{"compound": "Ta3NbC4", "space_group": "C2/m", "system": "+1.6% uniaxial strain along [010], other dimensions held", "method": "WC", "near-Fermi-level density of states (DOS, window half-width ≈ 0.2 eV) [states/eV per atom]": 0.346}
{"compound": "ordered Hg0.5Zn0.5S0.5Se0.5", "space_group": "Pmm2", "method": "HSE06", "calculated Eg^dir [eV]": 1.150}